Computed values

At the HSE06 hybrid DFT level, a neutral Zr-site vacancy in ZrNi2Zn3 (space group P6/mmm, hexagonal) (pure-element reservoirs, 36-atom supercell) (remark: doubtful: it includes the strain energy of another functional's geometry) shows a defect formation energy of 4.40 eV.